Task: estimate the r2SCAN+rVV10 result for Cl4Rb2S2U [C2/m].
Answer: V/N 28.7 Å^3/atom

Task: estimate the r2SCAN result for Ag6MgY2 [C2/m].
Answer: bulk resistivity times mean free path along the axis where the product is largest 18.8 ×10⁻¹⁶ Ω m²

Q: What does r2SCAN give for Mg2PdSn2 [C2/m]?
A: The interband contribution to ε_2 at 0.5 eV is 44, the interband contribution to ε_2 at 0.75 eV is 33, the interband contribution to ε_2 at 1 eV is 32, the interband contribution to ε_2 at 1.25 eV is 28, the interband contribution to ε_2 at 1.5 eV is 25 and the interband contribution to ε_2 at 2 eV is 26.

Task: estimate the r2SCAN result for filled skutterudite LaFe4As12 [Im-3].
Answer: La 5d orbital occupancy per atom 2.2, La 4f orbital occupancy per atom 0.3, centroid of the occupied La 4f PDOS (E_F = 0) -1.57 eV, Fe 3d orbital occupancy per atom 7.0, centroid of the occupied Fe 3d PDOS (E_F = 0) -1.32 eV and As 4s orbital occupancy per atom 1.6